Computed values

Crystal & Space group & Functional & Result \\
\hline
Tl$_{2}$Sc$_{2}$Gd$_{2}$O & #139 & r2SCAN & magnitude of e²qQ/h at the O site 1.03 MHz; highest O NQR frequency 0.309 MHz \\
CrIn$_{2}$ZnCl$_{6}$ & #8 & r2SCAN+U+rVV10 & magnitude of e²qQ/h at the Cr site 19.8 MHz; highest Cr NQR frequency 9.92 MHz \\